SrRhO4 (space group C2/c) by HSE06 → net moment 0.50 μB per atom
NbWMo14 (space group P4/mmm), neutral antisite niobium on the molybdenum sublattice (NbMo) (site 2 of 5), 32-atom supercell, elemental reference states by MACE-MPA-0 (machine-learned potential) → defect formation energy -0.35 eV